Computed values

formula	space group	case	functional	ballistic conductance per unit area across the (0001) plane [×10¹⁵ S/m²]	ballistic conductance per unit area across the (10-10) plane [×10¹⁵ S/m²]	ballistic conductance per unit area across the (11-20) plane [×10¹⁵ S/m²]	ballistic conductance per unit area across the (10-11) plane [×10¹⁵ S/m²]
GeP3	R-3m	cell and coordinates from the r²SCAN meta-GGA	LAK	0.400	0.280	0.290	0.321